Zn2SSe in R3m, +2% biaxial strain in the (0001) plane by LDA => calculated Eg 1.2 eV
Ga2Al in C2/m, monoclinic by PBEsol => calculated Eg 0.0 eV
CaMnCr4Se8 in F-43m, cubic, +1% [111] uniaxial strain, lateral dimensions fixed by HSE06 => calculated Eg 1.3 eV
CaAuAs in P-6m2, hexagonal, +4.5% [1-100] uniaxial strain, lateral dimensions fixed by r2SCAN => calculated Eg 0.0 eV
In2AlSbAs2 in P3m1, trigonal by LAK (remark: doubtful: the gap is so narrow that the bands may be crossed or inverted) => calculated Eg 0.1 eV
AgAuN4Te2 in P-1, triclinic by HSE06+D3 => calculated Eg 0.7 eV
Al4SnO8 in C2/m, monoclinic by HSE06 => calculated Eg 5.5 eV
Sr2CuInO3Te in P4/nmm, tetragonal by GW (G₀W₀@r2SCAN) => calculated Eg 1.1 eV